Computed values

crystal	symmetry	case	functional	remark	result
CuPt₅	No. 65	(010) face, 5.8 Å thin film	BEEF-vdW	-	work function Φ 5.90 eV
HfSc₂Mg	No. 166	(101̄0) face, 9.2 Å thin film	DFT-r2SCAN	-	work function Φ 3.43 eV
HfIn₂O₅	No. 63	(001) face, 10.7 Å thin film	HISS+SOC	-	electron affinity (EA) 3.03 eV
RhSn4	Ccce	(110) surface, 5.5 Å film	DFT (LDA)	doubtful: it includes the strain energy of another functional's geometry	γ_surf 0.73 J/m^2